[DFT (r2SCAN)] MoCo2 (space group Cmcm): largest spin moment within a sphere = 1.43 μB
[DFT (r2SCAN)] Zn₂VTi₂ (space group C2/m): largest spin moment within a sphere = 1.55 μB
[r2SCAN+rVV10] Bi₂AmNa₃ (space group P-3m1): largest spin moment within a sphere = 6.56 μB
[DFT (r2SCAN)] VPd9Zn2 (space group P4/mmm): largest spin moment within a sphere = 1.45 μB
[DFT (r2SCAN)] Ga₂RhCoFe₂Ti₂ (space group P-4m2): largest spin moment within a sphere = 0.76 μB
[DFT (r2SCAN)] MnGaB (space group Cmmm): largest spin moment within a sphere = 2.45 μB
[DFT (r2SCAN)] Zr₃Sc₁₃ (space group Amm2): largest spin moment within a sphere = 0.56 μB
[r2SCAN+U+rVV10] MoCs₃Br₆ (space group P2₁/c): largest spin moment within a sphere = 2.32 μB, mean spin splitting in the top 1 eV of filled states = 0.008 eV, mean spin splitting in the bottom 1 eV of empty states = 0.014 eV, best other order less best altermagnet = 0.1 meV per magnetic atom
[DFT (r2SCAN)] CoBa₂N₂ (space group I4/mmm): largest spin moment within a sphere = 2.04 μB
[DFT (r2SCAN)] ReGd₂C₂ (space group Pnma): largest spin moment within a sphere = 7.04 μB, best other order less best altermagnet = -22 meV per magnetic atom
[r2SCAN+U] chromium oxyhydroxide (space group Pmn2₁): largest spin moment within a sphere = 2.41 μB, best other order less best altermagnet = -19 meV per magnetic atom
[DFT (r2SCAN)] PtCoHf₄ (space group I422): largest spin moment within a sphere = 0.93 μB
[DFT (r2SCAN)] Pd₅Mn₂Sb (space group Pbam): largest spin moment within a sphere = 4.26 μB, best other order less best altermagnet = -12 meV per magnetic atom
[r2SCAN+U] CuFeP₂O₈ (space group P2₁/m): largest spin moment within a sphere = 3.98 μB
[DFT (r2SCAN)] Co₅Ge₃ (space group Cmcm): largest spin moment within a sphere = 1.44 μB, best other order less best altermagnet = -70 meV per magnetic atom
[DFT (r2SCAN)] MnY₂B₆ (space group Pbam): largest spin moment within a sphere = 2.19 μB, best other order less best altermagnet = -47 meV per magnetic atom
[DFT (r2SCAN)] K3NaRu2O8 (space group C2/c): largest spin moment within a sphere = 0.79 μB, best other order less best altermagnet = -6.5 meV per magnetic atom
[r2SCAN+U] IrNiLaO₆ (space group P312): largest spin moment within a sphere = 1.04 μB
[r2SCAN+U] FeAgF₄ (space group Cmcm): largest spin moment within a sphere = 4.03 μB, best other order less best altermagnet = -54 meV per magnetic atom
[DFT (r2SCAN)] Ir₃FeZr₈ (space group C222): largest spin moment within a sphere = 1.74 μB
[DFT (r2SCAN)] FeYGe₂ (space group P2₁/m): largest spin moment within a sphere = 1.77 μB
[DFT (r2SCAN)] NpCeNa₂S₄ (space group P2/m): largest spin moment within a sphere = 3.62 μB
[DFT (r2SCAN)] VCr₃AlS₈ (space group R3m): largest spin moment within a sphere = 2.61 μB
[DFT (r2SCAN)] CrYSi₂ (space group Cmcm): largest spin moment within a sphere = 2.88 μB
[DFT (r2SCAN)] Fe₃Y₂Si (space group P6₃/mmc): largest spin moment within a sphere = 2.56 μB, best other order less best altermagnet = -302 meV per magnetic atom
[DFT (r2SCAN)] ZnPt₂Co (space group Cmmm): largest spin moment within a sphere = 2.18 μB
[DFT (r2SCAN)] SnPd₂U (space group Pnma): largest spin moment within a sphere = 2.31 μB, best other order less best altermagnet = -4.5 meV per magnetic atom
[DFT (r2SCAN)] Ti₄MnN₅ (space group I4/m): largest spin moment within a sphere = 3.54 μB
[r2SCAN+U] CsMo2O3(PO4)2 (space group P21/c): largest spin moment within a sphere = 0.43 μB, best other order less best altermagnet = -3.1 meV per magnetic atom
[DFT (r2SCAN)] CuNi (space group Pmma): largest spin moment within a sphere = 0.46 μB
[DFT (r2SCAN)] Rb3Cm(PO4)2 (space group P-3m1): largest spin moment within a sphere = 6.41 μB
[DFT (r2SCAN)] Hf2Mn (space group C2/m): largest spin moment within a sphere = 3.53 μB